First-principles data

Within GFN1-xTB (tight binding), rhombohedral Ti2CN (R-3m, #166) (ε_biax = +2% in the (0001) plane) is found to have an energy relative to the unstrained cell of 10.87 meV/atom and a mean in-plane stress, positive in tension of 8.475 GPa.

orthorhombic ScPb2NbO6 (Pmm2, #25) (+1.6% [010] uniaxial strain, lateral dimensions fixed) was studied in MACE-MPA-0 (machine-learned potential), where its energy relative to the unstrained cell equals 2.187 meV/atom and its uniaxial stress, positive in tension equals 2.956 GPa.